C₂In₂Mo₂Sc (space group P6₃/mmc, no. 194) | r2SCAN | mass per unit volume 7.59 g cm⁻³ | E_coh 5.36 eV/atom | total density of states (TDOS) at EF 0.544 per eV per atom
Fe2AlB2 (space group P4/mbm) | r2SCAN | mass per unit volume 6.01 g cm⁻³ | energy above the lowest-energy combination of other phases 5 meV per atom | E_coh 5.37 eV/atom | total density of states (TDOS) at EF 0.11 per eV per atom
Al₁₆La₃Nb₈Th (space group P4/mmm, no. 123) | r2SCAN | mass per unit volume 5.59 g cm⁻³ | E_coh 4.93 eV/atom | total density of states (TDOS) at EF 0.721 per eV per atom
CaYZnSbTe2 (space group R-3m) | r2SCAN | mass per unit volume 5.09 g cm⁻³ | energy above the lowest-energy combination of other phases 64 meV per atom | E_coh 3.69 eV/atom
Nb₄Se₈Y (space group P6₃/mmc, no. 194) | r2SCAN+rVV10 | mass per unit volume 6.08 g cm⁻³ | energy above the lowest-energy combination of other phases -5 meV per atom | E_coh 5.36 eV/atom | total density of states (TDOS) at EF 0.30 per eV per atom
CaAl2As2 (space group P63/mmc) | r2SCAN | mass per unit volume 3.49 g cm⁻³ | energy above the lowest-energy combination of other phases 25 meV per atom
Cd₇GdHg₇LiSe₈Te₈ (space group P1, no. 1) | r2SCAN+rVV10 | mass per unit volume 6.60 g cm⁻³ | energy above the lowest-energy combination of other phases 82 meV per atom | E_coh 2.47 eV/atom
Pd₅SnTe₂ (space group I4/mmm, no. 139) | r2SCAN | mass per unit volume 9.49 g cm⁻³ | E_coh 3.84 eV/atom | total density of states (TDOS) at EF 0.515 per eV per atom
K3TeF (space group Pm-3m) | r2SCAN+rVV10 | mass per unit volume 3.09 g cm⁻³ | energy above the lowest-energy combination of other phases -57 meV per atom | E_coh 3.20 eV/atom
BGa₃O₆ (space group Pnma, no. 62) | r2SCAN+rVV10 | mass per unit volume 5.76 g cm⁻³ | energy above the lowest-energy combination of other phases 20 meV per atom | E_coh 5.51 eV/atom
Hf₃N₄ (space group C2/m, no. 12) | r2SCAN | mass per unit volume 10.69 g cm⁻³ | energy above the lowest-energy combination of other phases -86 meV per atom | E_coh 7.34 eV/atom [observed: Hf3N4 (cubic (c-Hf3N4), I-43d): density 13.06 g/cm³]
S₄SiSn₂ (space group P2₁/c, no. 14) | r2SCAN+rVV10 | mass per unit volume 3.75 g cm⁻³ | energy above the lowest-energy combination of other phases 12 meV per atom | E_coh 4.05 eV/atom [observed: density 3.869 g/cm³ (monoclinic, X-ray density)]
F₆Mg₂Ni (space group P4₂/mnm, no. 136) | r2SCAN | mass per unit volume 3.74 g cm⁻³ | energy above the lowest-energy combination of other phases 3 meV per atom | E_coh 4.79 eV/atom
ordered CoAs₀.₅P₁.₅ (space group P2₁, no. 4) | r2SCAN | mass per unit volume 5.85 g cm⁻³ | energy above the lowest-energy combination of other phases 12 meV per atom | E_coh 4.19 eV/atom
AsO₆SiTl (space group P312, no. 149) | r2SCAN+rVV10 | mass per unit volume 7.14 g cm⁻³ | energy above the lowest-energy combination of other phases 3 meV per atom | E_coh 4.81 eV/atom
CaCl₆Hg₂ (space group P4₂/mnm, no. 136) | r2SCAN+rVV10 | mass per unit volume 4.50 g cm⁻³ | energy above the lowest-energy combination of other phases 55 meV per atom | E_coh 2.73 eV/atom